Calculated properties

r2SCAN gives a Sn₂CuAu(010) slab in Imm2 (5.3-Å-thick slab) (remark: doubtful: it includes the strain energy of another functional's geometry) a surface energy σ of 1.01 J m-2.

PBEsol gives an Al₅AsSb₄(112̄0) slab in R3m (6.4-Å-thick slab) a surface energy σ of 0.66 J m-2.